DFT results

Within Boltzmann equation in r2SCAN+rVV10, monoclinic TlBSe3 (Cc) is found to have a relative coherence contribution to the lattice thermal conductivity at room temperature (BTE, r2SCAN) of 31.98 %, an anisotropy factor κ_lat(max)/κ_lat(min) at room temperature from the BTE with the r2SCAN meta-GGA of 3.15, a minimum over directions of the lattice thermal conductivity κ_l at room temperature from r2SCAN Boltzmann transport of 0.21 W m-1 K-1, a mean ratio of phonon line width to phonon frequency at room temperature (DFT-BTE, r2SCAN) of 6.96 % and an orientation-averaged phonon thermal conductivity at room temperature from r²SCAN Boltzmann transport calculations of 0.37 W m-1 K-1.
Within r2SCAN0, cubic scandium oxide is found to have a magnetization M of 0.0 Bohr magnetons per atom.
tetragonal Ga4GeSb2Se (I-4) (temperature: 600, bands: hse06, carriers: electrons, doping: 19) was studied in strained cells' levels (r2SCAN, without spin-orbit coupling), where its electron deformation potential equals 6.0 eV.
Within r2SCAN+rVV10, the (131) face of monoclinic Ca3Te2S (C2/c) is found to have an E_vac − E_VBM of 4.8 eV.